[rev-vdW-DF2] rhombohedral GeSb2Se2Te2 (R3m): unit cell dimension a = 4.169 angstrom, unit cell dimension c = 38.61 angstrom, ρ = 6.253 g/cm³, average nearest-neighbor distance = 2.905 angstrom, mean layer spacing = 12.87 angstrom